DFT results

orthorhombic Ba4Sb4S11 [Pnnm]; r²SCAN+rVV10; mean atomic volume 27 Å3/atom